Calculated properties

According to r2SCAN ΔSCF on r2SCAN+rVV10 geometries, an N atom (in C8H24N4Ta; bonded to 2 C and Ta; N-C 1.45 to 1.46 Å, N-Ta 2.02 Å) of the adsorbed product of the step Ta(NMe2)5 → Ta(NMe2)4* + NMe2* on clean m-HfO2(-111) (θ = 0.76 nm⁻²) (remark: its lab check passed, but had no case like this; the product may have lower forms) has a core-level N 1s binding energy (from the vacuum level of the adsorbate-free surface, calibrated to one measured line) of 403.27 eV.
According to optB88-vdW//rev-vdW-DF2, CH3N(CH3)CH2C(CH3)O adsorbed on Al/Cu-terminated θ-CuAl2(101) (remark: the same calculation in rev-vdW-DF2 missed its lab check on binding energies) has a harmonic free energy of adsorption at 10 Pa (200 °C) of -0.54 eV, a harmonic free energy of adsorption at 10 Pa (300 °C) of -0.21 eV and a harmonic free energy of adsorption at 10 Pa (400 °C) of 0.11 eV.
At the transition-state theory with Eckart tunneling on PW6B95-D3(BJ)//ωB97X-D3(BJ) level, the gas-phase ligand-exchange reaction MoH3Cl + SiH4 → MoH4 + SiH3Cl (remark: not checked against measurements) shows a log10 of the rate constant in cm³ molecule⁻¹ s⁻¹ (100 °C, high-pressure limit) of -21.9, a log10 of the rate constant in cm³ molecule⁻¹ s⁻¹ (200 °C, high-pressure limit) of -19.9, a log10 of the rate constant in cm³ molecule⁻¹ s⁻¹ (300 °C, high-pressure limit) of -18.5 and a log10 of the rate constant in cm³ molecule⁻¹ s⁻¹ (400 °C, high-pressure limit) of -17.6.
At the G0W0@ωB97X-D3(BJ)//ωB97X-D3(BJ) level, gaseous ReBr4 (name: rhenium tetrabromide) (remark: not checked against measurements) shows a binding energy of occupied level 1 (counted from the highest, with levels of like energy grouped) of 8.4 eV, a binding energy of occupied level 2 (counted from the highest, with levels of like energy grouped) of 9.0 eV, a binding energy of occupied level 3 (counted from the highest, with levels of like energy grouped) of 9.2 eV, a binding energy of occupied level 4 (counted from the highest, with levels of like energy grouped) of 10.5 eV, a binding energy of occupied level 5 (counted from the highest, with levels of like energy grouped) of 10.8 eV and a binding energy of occupied level 6 (counted from the highest, with levels of like energy grouped) of 11.0 eV.
According to r²SCAN, the Ir-H pair (Ir on Cu's site and interstitial H) in Cu (Fm-3m) (108-site supercell, 3.20 Å apart, sharing 3 host neighbours, H beside 6 Cu) has a shortest H-Cu distance of 1.79 Å.
According to r²SCAN, the As-on-Si substitutional center near the interface of SiO2 with the polar basal planes of 4H-SiC (2.5 Å into the amorphous SiO2 from interface 2, the C face, (000-1), of 4H-SiC against SiO2, at a site bonded to 1 C + 3 O, Fermi level at the VBM of 4H-SiC, against grey As and Si) (remark: one site in one model; its depth differs with its charge; not checked against measurements) has a formation energy (charge +1) of 4.37 eV.
At the HSE06 level, an As dangling-bond site (back-bonded to one As, one Ga and one In) with the As replaced by O, near the Al2O3/As-terminated In0.5Ga0.5As(001) interface (interface 2: In0.5Ga0.5As(001)/Al2O3, lower In0.5Ga0.5As face, As termination, 1.3 Å into In0.5Ga0.5As) (remark: one site in one model; the defect moves or rebonds away from this site; this method missed its lab check) shows an isotropic As-75 hyperfine coupling of the atom with the most spin (charge state -1) of 73.2 MHz.
According to r2SCAN+rVV10, the etch step *SnBr + HBr(g) → *SnBr-Br + H (on 1 O) (HBr splitting its H-Br bond; once the site has reacted with 1 HBr) on adsorbate-free rutile SnO2(110) (1.29 nm² supercell) (remark: sensitive to the slab's thickness) has a zero-point correction to the adsorption energy before reaction of 0.05 eV.
According to ωB97M-V/SMD//B3LYP-D4 with no outer waters, the uncharged aqueous species [MoO(NO3)(OH)2(H2O)2] (distorted octahedral, doublet, ligand bound by 1 O; ligand, in any protonation state: nitrate) has a HOMO energy of -9.382 eV, a LUMO energy (may be a diffuse state) of -0.420 eV, a continuum solvation energy of -179.4 kJ/mol and a dipole moment of 15.44 D.
At the harmonic transition-state theory on optB88-vdW//rev-vdW-DF2 level, the reaction Hf(cyclo[CCHCHCHCH])CpCl* → Hf(cyclo[CCHCHCHCH])(Cp)* + Cl* on Hf/N-terminated HfN(100) (remark: the same calculation in rev-vdW-DF2 missed its lab check on barriers) shows a log10 of the forward rate constant in s⁻¹ (200 °C) of 1.4, a log10 of the forward rate constant in s⁻¹ (300 °C) of 3.2, a log10 of the forward rate constant in s⁻¹ (400 °C) of 4.6 and a log10 of the backward rate constant in s⁻¹ (300 °C, per site at unit coverages) of 5.1.
According to HSE06 on r2SCAN geometries, a Ga atom (bonded to 4 O; 2.41 Å from the defect) at interstitial H (charge +1; as a hydroxyl; nearest metals Ga at 2.4 Å, Ga at 2.5 Å, Ga at 2.9 Å, Ga at 3.1 Å and Zn at 3.3 Å) in a-Ga-Zn-O (cation ratio Ga:Zn = 5:1) (remark: such values missed their lab check; a learned potential made the glass) has a quadrupole coupling C_Q of ⁷¹Ga of -21.8 MHz.
According to PBE0-D3(BJ)//ωB97X-D3(BJ), the gas-phase proton-transfer reaction In(CH3O)2Cl + CH3OH → In(CH3O)3 + HCl has a reaction enthalpy at 298 K of 96.9 kJ/mol.